Formula	Symmetry	Case	Theory	Energy relative to the P3m1 order with 25% unlike pairs [meV/atom]
In<sub>4</sub>Te<sub>2</sub>SeS	No. 156	ordering with P3m1 symmetry, 12% of pairs unlike	PBE+D3(BJ)	-0.721
ordered Sn<sub>0.5</sub>Si<sub>0.5</sub>C	No. 156	ordering with P3m1 symmetry, 38% of pairs unlike	DFT-PBE	-6.854